Q: What does DFT-r2SCAN give for an O atom (bonded to 5 In; 3.96 Å from the defect) at interstitial H (charge +1; as a hydroxyl; nearest metals In at 2.6 Å, In at 2.7 Å, In at 2.7 Å, In at 2.8 Å and In at 3.0 Å) in a-In-Zn-O (cation ratio In:Zn = 5:1) (remark: not checked against measurements; a learned potential made the glass; without the cell's charged background, about 0.2 eV higher per unit of positive charge; with the core hole its sign may differ)?
A: The initial-state O 1s binding-energy shift (relative to its element's mean in the defect-free film) is 0.05 eV and the initial-state O 1s binding-energy shift (relative to the same atom without the defect) is 0.04 eV.

Q: What does DFT-r2SCAN give for an O atom (bonded to 1 In, 1 Ga and 2 Zn; 3.32 Å from the defect) at interstitial H (charge +1; as a hydroxyl; nearest metals Ga at 2.4 Å, Ga at 2.5 Å, In at 2.7 Å, Ga at 2.8 Å and In at 3.5 Å) in low-density amorphous InGaZnO4 (5.53 g/cm³) (remark: not checked against measurements; a learned potential made the glass; without the cell's charged background, about 0.2 eV higher per unit of positive charge; with the core hole its sign may differ)?
A: The initial-state O 1s binding-energy shift (relative to its element's mean in the defect-free film) is 0.33 eV and the initial-state O 1s binding-energy shift (relative to the same atom without the defect) is 0.05 eV.

Task: estimate the DFT-r2SCAN result for an O atom (bonded to 1 In and 3 Zn; 2.68 Å from the defect) at interstitial H (charge -1; as a hydroxyl; nearest metals Zn at 2.4 Å, Zn at 2.6 Å, In at 2.7 Å, In at 2.7 Å and Zn at 2.8 Å) in amorphous oxide with a metal composition of In:Ga:Zn = 2:1:3 (remark: not checked against measurements; a learned potential made the glass; it may ionize in a larger cell; metals trap two of the electrons, and in HSE06 such forms are almost never as stable as charge +1; includes a lasting rearrangement of the glass; without the cell's charged background, about 0.2 eV higher per unit of positive charge; with the core hole its sign may differ).
Answer: initial-state O 1s binding-energy shift (relative to its element's mean in the defect-free film) -0.10 eV and initial-state O 1s binding-energy shift (relative to the same atom without the defect) -0.16 eV

Q: What does DFT-r2SCAN give for an O atom (bonded to 5 Zn; 2.83 Å from the defect) at an O vacancy holding one H (charge -1; as H on metal; the missing O was bonded to 1 In and 3 Zn; nearest metals Zn at 1.9 Å, Zn at 2.0 Å, Zn at 2.1 Å, In at 2.1 Å and Zn at 3.0 Å) in a-In-Zn-O (cation ratio In:Zn = 1:3) (remark: not checked against measurements; a learned potential made the glass; it may ionize in a larger cell; metals trap two of the electrons, and in HSE06 such forms are almost never as stable as charge +1; without the cell's charged background, about 0.2 eV higher per unit of positive charge; with the core hole its sign may differ)?
A: The initial-state O 1s binding-energy shift (relative to its element's mean in the defect-free film) is 0.06 eV and the initial-state O 1s binding-energy shift (relative to the same atom without the defect) is -0.05 eV.